Computed values

When As2O2Cl6 (No. 14) is calculated with r2SCAN+rVV10, the electron effective mass is 1.20 electron masses. We ran r2SCAN on NaAlO2 (No. 33) and found that its electron effective mass is 0.44 electron masses. We ran r2SCAN+rVV10 on Cu2PdF8 (No. 12) and found that its electron effective mass is 5.40 electron masses. We ran r2SCAN+rVV10 on Ca5GaCl5 (No. 12) and found that its electron effective mass is 0.52 electron masses.